Computed values

bare Mo(110) surface, surface Mo atom (bonded to 10 Mo, and to Cl and In of the adsorbate; 0.1 Å above the adsorbate-free surface's top heavy atom) beside reacted InCl3 (split into In (on Mo) and 3 × Cl (on Mo)), areal coverage of 0.89 per square nanometer
functional: r²SCAN+rVV10
remark: other products may be lower
shortest bond length Mo-Mo: 2.64 Å
longest bond length Mo-Mo: 3.21 Å
bond length Mo-Cl (to the adsorbate): 2.51 Å
bond length Mo-In (to the adsorbate): 3.15 Å